Computed values

According to r2SCAN, AgNaSe in F-43m, #216 has a heat of formation of -0.70 eV per atom.
According to BEEF-vdW, Ga2MgSe2Te2 in C2, #5 has an orientationally averaged effective hole mass (harmonic average) of 0.315 m0, a G_VRH of 16.82 GPa, a VRH-averaged elastic modulus E of 42.32 GPa, a Voigt-Reuss-Hill Poisson ratio ν_VRH of 0.258 and a longitudinal sound velocity vl (polycrystalline) of 3.379 km/s.
At the r2SCAN level, Cu4MgTi in Cmmm, #65 (at the lattice parameters of MgTiAu4) shows a mean density of states in a window of roughly ±0.2 eV centred on EF of 0.527 states/eV per atom.
At the DD-RSH-CAM level, AsAuSi in R3m, #160 shows a calculated Eg^dir of 1.993 eV.
According to PBEsol, As2Ga2InSb in Imm2, #44 has a compression modulus of 57 GPa.
According to mBEEF, Mo2N in Pmmn has a mean density of states in a window of roughly ±0.2 eV centred on EF of 0.342 states/eV per atom.
At the PBEsol level, InMg2SnSr in I4mm, #107 shows a mean density of states in a window of roughly ±0.2 eV centred on EF of 0.263 states/eV per atom, a G_VRH of 27.66 GPa, a VRH-averaged elastic modulus E of 67.71 GPa, a C11 of 70.61 GPa, a C12 of 23.67 GPa and a C13 of 23.27 GPa.
According to HISS+SOC, Hf3NTa in Pm-3m, #221 has a mean atomic volume of 17.6 Å³ per atom.
According to r²SCAN+D3(BJ), ReS3SeW in P3m1, #156 has an a of 3.167 Å, a unit-cell edge length c of 12.62 Å, a ρ_calc of 8.255 g/cm3 and a mean NN distance of 2.415 Å.
According to SevenNet-l3i5 (machine-learned potential), Mn5SSe3Te in R3m (on the lattice of Zn5SSe3Te) (remark: without LO-TO splitting) has a highest optical phonon frequency at Γ of 296 cm-1.
At the r²SCAN+SOC level, AlIn4PSb4 in I-4m2, #119 shows a calculated Eg^dir of 0.176 eV.
According to HSE06, AgInMgPt in F-43m, #216 has a compression modulus of 111 GPa.
At the SevenNet-0 (machine-learned potential) level, BaTiAs2O8 in P-3 (remark: without LO-TO splitting) shows a highest optical phonon frequency at Γ of 896 cm-1.
According to PBEsol, Al2As5In3 in R3m, #160 (+1.5% strain applied along the [0001] axis) has a mean atomic volume of 26.2 Å³ per atom.
At the mTASK level, I4InK3 in I4/mmm, #139 shows a calculated energy gap of 3.77 eV.
At the rVV10+U level, Al2Cu2SSe3 in C2, #5 (remark: without LO-TO splitting) shows a highest optical phonon frequency at Γ of 390 cm-1.
According to LDA, Ag2Bi2O2SSe in P4mm has an electron effective mass of 0.17 m0.
At the r2SCAN level, AsBaSb in P2_1/m, #11 (remark: doubtful) shows a mean density of states in a window of roughly ±0.2 eV centred on EF of 0.291 states/eV per atom.
At the optB88-vdW level, AgPtTa6 in Pm-3, #200 shows a mean atomic volume of 17.7 Å³ per atom.
According to MACE-MPA-0 (machine-learned potential), BeK2O2 in I4/mmm, #139 (remark: without LO-TO splitting) has a highest optical phonon frequency at Γ of 1424 cm-1.
At the HSE06 level, Mg2Nb2S7 in C2/m, #12 shows a wavenumber of the lowest-lying optical phonon at the Brillouin zone centre (negative if imaginary) of -130.4 cm-1.
According to PBEsol, HfZr2SiO8 in I-42m (at 5 GPa) has a low-frequency dielectric constant of 20.8.
At the PET-MAD-S 1.6 (machine-learned potential) level, Al2MoTi2 in C2/m, #12 shows a wavenumber of the lowest-lying optical phonon at the Brillouin zone centre (negative if imaginary) of 158.9 cm-1.
At the r2SCAN level, PbSi7 in Cm, #8 shows a mean atomic volume of 22.1 Å³ per atom.